Computed values

[DFT (LDA)] NiAuIn₄ (P4/mmm, tetragonal): electronic density of states near the Fermi level (within about 0.2 eV) = 0.350 states/eV per atom
[DFT-r2SCAN] ordered Cd₀.₈Hg₀.₂S₀.₂Te₀.₈ (R3m, rhombohedral): density = 5.964 g/cm^3, mean nearest-neighbor separation = 2.749 angstrom, lattice parameter along the a axis = 4.547 angstrom, unit cell dimension c = 55.64 angstrom, mean Hg-site bond distance (CN = 4) = 2.820 angstrom
[DFT-PBEsol] In₃AuBi₄ (I4̄2m, tetragonal): C33 = 48.62 GPa, C44 = 8.88 GPa, Poisson's ratio from the Hill-averaged bulk and shear moduli = 0.448
[DFT-HSE06] BaAg₃Ge (I4mm, tetragonal): wavenumber of the lowest-lying optical phonon at the Brillouin zone centre (negative if imaginary) = 10.10 1/cm
[MACE-MPA-0 (machine-learned potential)] chalcopyrite AgGaTe₂, -2.25% [110] uniaxial strain: strain energy = 2.036 meV/atom, σ (uniaxial, tension positive) = -0.914 GPa
[PBEsol+U] DyNi₂O₆ (P3̄1m, trigonal): total magnetic moment per atom = 0.67 Bohr magnetons per atom
[DFT (LDA)] CdNi₂Ga (P4/mmm, tetragonal) (remark: doubtful: it includes the strain energy of another functional's geometry): heat of formation = -0.24 eV/atom
[DFT-PBEsol] K₂FeGeTe₄ (I4̄2m, tetragonal) (remark: without LO-TO splitting): highest optical phonon frequency at Γ = 243 1/cm